First-principles data

At the GGA-PBE level, ZrAl2Sn (space group Pmm2) (remark: doubtful) shows a mean Fermi velocity of 4.806 10⁵ m/s.
At the GGA-PBE level, Ni2AsSb (space group P-6m2) shows a volume of 16 Å³/atom.
At the GGA-PBEsol level, In3AlAs4 (space group R3m) shows a volume of 27 Å³/atom.
According to GGA-PBE, Sn3GeO8 (space group Cmmm) has a lattice constant a of 6.692 Å, a lattice constant b of 6.722 Å, a lattice constant c of 6.321 Å, a density of 6.503 g/cm³, a mean distance to the nearest neighbour of 1.995 Å and a shortest distance from Sn to its first shell of neighbours of 2.059 Å.